Task: estimate the RPBE result for a single Cu adatom at a close-packed step, with In in every second site of its edge, of Cu(100) (remark: the same calculation in r2SCAN+rVV10 missed its lab check on barriers; the adatom is metastable, as it's lower once it enters or rearranges the surface; it may sink or react before it hops; the added element's arrangement is assumed).
Answer: hopping barrier on the upper terrace 0.510 eV, hopping barrier along the step's foot 0.379 eV, barrier for descending the step by a hop, from its upper edge 0.548 eV, Ehrlich-Schwoebel barrier by a hop (descent saddle less terrace saddle) 0.094 eV, barrier for descending the step by exchange, from its upper edge 0.171 eV and Ehrlich-Schwoebel barrier by exchange (descent saddle less terrace saddle) -0.284 eV

Task: estimate the GGA-PBEsol result for a single Ir adatom at an A-type step on Ir(111) with Cu in every other edge site (remark: the same calculation in r2SCAN+rVV10 missed its lab check on barriers; the added element's arrangement is assumed).
Answer: hopping barrier on the upper terrace 0.594 eV, hopping barrier along the step's foot 1.456 eV, barrier for descending the step by a hop, from its upper edge 1.252 eV, Ehrlich-Schwoebel barrier by a hop (descent saddle less terrace saddle) 0.540 eV, barrier for descending the step by exchange, from its upper edge 0.371 eV and Ehrlich-Schwoebel barrier by exchange (descent saddle less terrace saddle) -0.341 eV

Task: estimate the GGA-PBEsol result for a single Mo adatom at a B step (with a triangular microfacet) of Rh(111) (remark: the same calculation in r2SCAN+rVV10 missed its lab check on barriers; the adatom is metastable, as it's lower once it enters or rearranges the surface).
Answer: hopping barrier on the upper terrace 0.436 eV, hopping barrier along the step's foot 0.554 eV, barrier for descending the step by a hop, from its upper edge 0.680 eV, Ehrlich-Schwoebel barrier by a hop (descent saddle less terrace saddle) 0.805 eV, barrier for descending the step by exchange, from its upper edge 0.051 eV and Ehrlich-Schwoebel barrier by exchange (descent saddle less terrace saddle) 0.177 eV

Task: estimate the r2SCAN+rVV10 result for a single Rh adatom at an A step (with a square microfacet) of Ru(0001) (remark: this method missed its lab check on barriers; the slab's magnetism may be an artefact).
Answer: hopping barrier on the upper terrace 0.508 eV, hopping barrier along the step's foot 0.949 eV, barrier for descending the step by exchange, from its upper edge 0.646 eV and Ehrlich-Schwoebel barrier by exchange (descent saddle less terrace saddle) 0.215 eV